Task: estimate the PBE0-D3(BJ)/SMD//B3LYP-D4 with no outer waters result for the aqueous conversion of [Co(CH5N)(H2O)5]²⁺ (octahedral, quartet, ligand bound by 1 amine N) to [Co(CH5N)(H2O)4]²⁺ (trigonal bipyramidal, quartet, ligand bound by 1 amine N) (balanced by liquid water; ligand, in any protonation state: methylamine) (remark: not checked against measurements).
Answer: standard Gibbs energy change (ΔG°, 25 °C) 17.9 kJ mol⁻¹